Simulation summary

| crystal | symmetry | case | method | result |
|---|---|---|---|---|
| Sb3 Sc1 Se1 Te2(11-20) slab | R3m, #160 | thickness t = 6.2 Å | r2SCAN+D3(BJ)-ATM | calculated band gap 0.0 eV |
| Ge1 N8 Si5 | Pm, #6 | C at the N position (C_N) (site 1 of 8), 1 out of 16 | PBE | net spin magnetisation per cell 1 Bohr magnetons; largest on-site spin moment 0.363 Bohr magnetons |
| α-diplatinum silicide(100) slab | - | thickness t = 9.9 Å | PBE | D(E) averaged from about 0.2 eV below to about 0.2 eV above E_F 0.445 states/eV per atom |
| K3RbSeS4 | R3m | - | HSE06@PBE | calculated band gap 1.8 eV |